DFT results

Within SG4, a (10-10)-oriented NiCoAs surface (space group P-62m) (10.4 Å film) is found to have a work function Φ of 4.68 eV.
Neutral Sb on the Se site in Cu2AgSbSe4 (space group I-42m) (32-atom cell, from the pure elements) was studied in PET-OMAD-S (machine-learned potential), where its ΔEf equals 0.71 eV.
Within r2SCAN, Bi substituting for Fe in Cu3FeS4 (space group I-42m) (1 in 4) is found to have a unit cell dimension a of 5.270 Å, a unit cell dimension c of 10.50 Å, an average distance from the dopant site to its 4 nearest neighbors of 2.569 Å and a relative variation of the volume per atom of 3.474 %.
Within PBEsol+U, Gd substituting for Hf in B1 HfC (1 in 16) is found to have a density of states within about 0.4 eV of the Fermi energy of 0.162 states/eV per atom, an electron spin polarization in an energy window around EF of -0.97 %, a total spin moment per cell of 6.996 Bohr magnetons and a largest local magnetic moment (spin contribution) of 6.855 Bohr magnetons.
Within HSE06, Sn substituting for Si in Hf3Si2 (space group P4/mbm) (1 in 12) is found to have a substitution energy E_sub of 1.59 eV.
Within PET-OMat-S (machine-learned potential), a neutral Ni vacancy (next to 6 Cu, 2 Ni and 4 Sn) in Ni3Cu3Sn2 (space group Pmmm) (32-atom cell, from the pure elements) is found to have a ΔEf of 0.55 eV.
As substituting for Co (site 2 of 2) in C14 Laves phase Co2Ta (1 in 24) was studied in PBEsol, where its substitution energy E_sub equals -0.80 eV.
A neutral Al-on-Ag antisite in Mg3Ag2Al7 (space group R-3m) (48-atom cell) was studied in HSE06, where its density of states within about 0.4 eV of the Fermi energy equals 0.291 states/eV per atom.
Ni5Hf (space group F-43m) was studied in PBEsol+DMFT, where its largest long-lived d-shell local moment in the paramagnetic state equals 0.368 Bohr magnetons, its largest instantaneous d-shell moment m_inst equals 1.036 Bohr magnetons and its quasiparticle mass enhancement 1/Z equals 1.804.
ZrGe4SiN8 (space group R3m) was studied in HSE06, where its calculated maximum gap around the Fermi energy equals 2.719 eV and its calculated energy gap between occupied and unoccupied states equals 2.719 eV.
RhCo2Ni (space group P4mm) was studied in SevenNet-l3i5 (machine-learned potential), where its V/N equals 11.8 Å³/atom.
A (010) slab of Sc6SiSe5 (about 12 Å thick ({110} on the underlying cubic axes), with Y for the outermost Sc) was studied in PBEsol, where its work function Φ equals 2.80 eV.